First-principles data

DFT-r2SCAN run on N₅Sc₄Y in C2/m, +2% (001) biaxial strain finished: energy relative to the unstrained structure = 12.03 meV atom⁻¹, average in-plane stress (tensile positive) = 8.024 GPa
PET-MAD-S 1.6 (machine-learned potential) run on ordered In₀.₄Ga₀.₆Sb in Imm2, [100] axis strained by -3.6%, remaining dimensions unchanged finished: energy relative to the unstrained structure = 10.73 meV atom⁻¹, uniaxial stress (+ tensile, − compressive) = -3.128 GPa
SevenNet-0 (machine-learned potential) run on CsFeS₂ in Immm, -1.5% (001) biaxial strain finished: energy relative to the unstrained structure = 1.504 meV atom⁻¹, average in-plane stress (tensile positive) = -0.559 GPa
DFT-PBE run on Ni₃PtSi₄ in P2₁, +3% uniaxial strain parallel to [001] (remark: doubtful) finished: energy relative to the unstrained structure = 4.087 meV atom⁻¹
PET-OMat-S (machine-learned potential) run on wurtzite AlN in P63mc, +0.8% biaxial strain in the (11-20) plane finished: energy relative to the unstrained structure = 1.615 meV atom⁻¹, average in-plane stress (tensile positive) = 3.112 GPa
PET-OMat-S+D3(BJ) (machine-learned potential) run on AlAsBN in P6̄m2, +1% (0001) biaxial strain, out-of-plane dimension fixed finished: energy relative to the unstrained structure = 4.903 meV atom⁻¹, average in-plane stress (tensile positive) = 4.984 GPa
EAM (force field) run on Co₂Fe₂NiPt in Amm2, -1% (001) biaxial strain finished: energy relative to the unstrained structure = 1.131 meV atom⁻¹, average in-plane stress (tensile positive) = -1.541 GPa
DFT-PBE run on AsBaLi in P6̄m2, -2.4% (0001) biaxial strain finished: energy relative to the unstrained structure = 9.511 meV atom⁻¹, average in-plane stress (tensile positive) = -2.336 GPa